Calculated properties

| crystal | symmetry | functional | colour parameter L* | CIE 1976 a* coordinate | b* coordinate in CIELAB colour space | CIE 1976 a,b chroma |
|---|---|---|---|---|---|---|
| Sr₃Ag₄In₄ | Immm, #71 | r2SCAN meta-GGA | 86 | -1 | 17 | 17 |